First-principles data

DFT (r2SCAN) predicts that Mg3Pd3Zn2 in Immm has a density of states within about 0.4 eV of the Fermi energy of 0.249 states/eV per atom.